Calculated properties

amorphous InGaZnO4, In atom (bonded to 6 O; 3.87 Å from the defect) at interstitial H (charge -1; as a hydroxyl; nearest metals Zn at 2.3 Å, Ga at 2.3 Å, In at 2.6 Å, Ga at 2.7 Å and Ga at 3.2 Å) / DFT-r2SCAN (remark: such values missed their lab check, which had only other elements; a learned potential made the glass; it may ionize in a larger cell; metals trap two of the electrons, and in HSE06 such forms are almost never as stable as charge +1; includes a lasting rearrangement of the glass) / ¹¹⁵In quadrupolar coupling constant C_Q 218 MHz / EFG asymmetry parameter η 0.06